DFT results

With r2SCAN ΔSCF on r2SCAN+rVV10 geometries, we obtain for a C atom (in CH3S; bonded to 3 H and S) of reacted MeSH (split into CH3S (on W) and H (on W)) on pristine W(110) (coverage 0.88 per nm²) (remark: its lab check passed, but had no case like this; other products may be lower) a C 1s core-level binding energy relative to EF (calibrated against one experimental peak) of 284.84 eV.
Calculations on the reaction O-Hf(NEt2)3* → O-HfH(NEt2)2* + EtN=CHMe (β-hydride elimination; following O-H* + Hf(NEt2)4 → O-Hf(NEt2)3* + HNEt2; the grafted Hf is bonded to one O and one OH of the surface) on silanol-terminated SiO2(101) in the α-cristobalite structure, αOH = 4.9 OH/nm² (single silanols only) (1.63 nm² cell) with rev-vdW-DF2//r2SCAN+rVV10 (remark: not checked against measurements) yield an activation energy Ea of 1.77 eV.